{"compound": "Mn3Si2Se6", "space_group": "P-31c", "method": "r²SCAN", "electron effective mass m_n* (density of states) [m_e]": 1.6, "effective density of states in the conduction band at 300 K [per cm³]": 5e+19, "energy difference from the first conduction band to the next with the same spin [eV]": 0.00, "exchange splitting between the conduction band minima of the two spin channels [eV]": 0.37, "m_h* [m_e]": 1.3, "m_h* (DOS) [m_e]": 2.0}
{"compound": "tetragonal CrCu2Se4", "space_group": "I-42m, tetragonal", "method": "r2SCAN+rVV10", "electron effective mass m_n* (density of states) [m_e]": 1.6, "effective density of states in the conduction band at 300 K [per cm³]": 4.9e+19, "CB1–CB2 separation [eV]": 0.04, "m_h* [m_e]": 0.79, "m_h* (DOS) [m_e]": 2.6, "effective density of states at the valence band edge at 300 K [per cm³]": 1e+20}
{"compound": "NaAgSn2Br6", "space_group": "R3", "method": "r2SCAN+rVV10", "electron effective mass m_n* (density of states) [m_e]": 4.0, "effective density of states in the conduction band at 300 K [per cm³]": 2e+20, "CB1–CB2 separation [eV]": 0.01, "m_h* [m_e]": 0.99, "m_h* (DOS) [m_e]": 0.96, "effective density of states at the valence band edge at 300 K [per cm³]": 2.3e+19}
{"compound": "tetragonal SnO", "space_group": "I4/m, tetragonal", "method": "r2SCAN+rVV10", "electron effective mass m_n* (density of states) [m_e]": 4.0, "effective density of states in the conduction band at 300 K [per cm³]": 2e+20, "CB1–CB2 separation [eV]": 0.52, "m_h* [m_e]": 0.89, "m_h* (DOS) [m_e]": 1.5, "effective density of states at the valence band edge at 300 K [per cm³]": 4.5e+19}